At the HSE06+rVV10 on r2SCAN+rVV10 geometries level, one In atom on a suspended 1H-MoS2 monolayer having a single upper-face S vacancy, with 2% biaxial tensile strain (remark: the same calculation in r2SCAN+rVV10 missed its lab check) shows a binding energy at the most stable site, relative to the free atom (positive = bound) of 3.01 eV and a relative energy of the deepest site (zero: adatom on pristine sheet) of -1.17 eV.
At the RPBE on r2SCAN+rVV10 geometries level, one rhenium atom on an unsupported 1T-phase PtS2 monolayer with one sulfur vacancy on the upper side (remark: the same calculation in r2SCAN+rVV10 missed its lab check; a lower state that displaces an atom of the sheet isn't counted; a site away from the opening is lower) shows a binding energy at the most stable site, relative to the free atom (positive = bound) of 3.70 eV.
At the DFT (r2SCAN) level, the Cu-O pair (Cu on Ru's site and interstitial O) in Ru [P63/mmc] (96-site supercell, 3.10 Å apart, sharing 2 host neighbours, O beside 4 Ru) (remark: not checked against measurements; the interaction reaches far, so further shells and periodic images may matter) shows a binding energy of the complex (positive if association is favoured) of 0.139 eV.
At the RPBE on r2SCAN+rVV10 geometries level, single Pb atom on free-standing monolayer 1H-WS2 with one S of the top layer substituted by O (remark: the same calculation in r2SCAN+rVV10 missed its lab check) shows a binding energy at the most stable site, relative to the free atom (positive = bound) of 0.31 eV, a transition-state energy relative to the isolated atom, for passage through the sheet of 8.36 eV, a relative energy of the deepest site (zero: adatom on pristine sheet) of 0.12 eV and an energy change from an adatom on the pristine sheet to the transition state for crossing the sheet of 8.79 eV.
At the RPBE on rescaled r2SCAN geometries level, interstitial H paired with Ru substituting for Mo in Mo [Im-3m] (108-site cell, d_pair = 1.75 Å, 2 host neighbors in common, CN(H–Mo) = 3) (remark: not checked against measurements) shows a binding energy of the complex (positive if association is favoured) of 0.113 eV.
At the rev-vdW-DF2 on r2SCAN+rVV10 geometries level, isolated Cd atom on substrate-free 1T-PtSe2 single layer with a cross-layer Se vacancy pair on nearest-neighbour top and bottom sites (remark: the same calculation in r2SCAN+rVV10 missed its lab check) shows a binding energy at the most stable site, relative to the free atom (positive = bound) of 1.15 eV, a transition-state energy relative to the isolated atom, for passage through the sheet of -0.18 eV, a relative energy of the deepest site (zero: adatom on pristine sheet) of -1.07 eV and an energy change from an adatom on the pristine sheet to the transition state for crossing the sheet of -0.10 eV.
According to RPBE-D3(0) on r2SCAN+rVV10 geometries, one boron atom on free-standing monolayer hexagonal BN with a four-atom pore made by removing one N and its three neighbours (remark: barely checked against measurements) has a binding energy at the most stable site (relative to the free atom, positive if bound) of 9.57 eV and a change in adsorption energy from the pristine sheet to the deepest site, negative if more strongly bound of -9.01 eV.
At the RPBE on rescaled r2SCAN geometries level, the F_Ir–O_Ir defect pair, with both F and O off-center, in Ir [Fm-3m] (108-atom supercell, d(F–O) = 2.36 Å, site separation 2.72 Å, no common host neighbours, F coordinated by 3 Ir, O by 2 Ir) (remark: the same calculation in r2SCAN missed its lab check on indium's pairs in Cu and Ag; may include binding to the vacancies beside the guests; the interaction reaches far, so further shells and periodic images may matter) shows a binding energy of the complex (positive if association is favoured) of 0.613 eV.